Computed values

- SrAu6Ge2 (space group P4/mmm): r²SCAN interband ε2 (0.5 eV) 38, interband ε2 (0.75 eV) 42, interband ε2 (1 eV) 31, interband ε2 (1.25 eV) 30, interband ε2 (1.5 eV) 23, interband ε2 (2 eV) 19
- Ag2SbAsTe4 (space group P2/m, #10): r²SCAN+rVV10 interband ε2 (3 eV) 12, interband ε2 (5 eV) 1.7
- Ca-Y-Pt compound CaY2Pt9 (space group R-3m, #166): r²SCAN interband ε2 (0.5 eV) 85, interband ε2 (0.75 eV) 53, interband ε2 (1 eV) 36, interband ε2 (1.25 eV) 43, interband ε2 (1.5 eV) 32, interband ε2 (2 eV) 23
- cesium silver cadmium chloride (Cs3Ag2CdCl9) (space group P-3m1, #164): r²SCAN+rVV10 interband ε2 (0.5 eV) 18, interband ε2 (0.75 eV) 13, interband ε2 (1 eV) 4.8, interband ε2 (1.25 eV) 2.6, interband ε2 (1.5 eV) 1.9, interband ε2 (2 eV) 1.1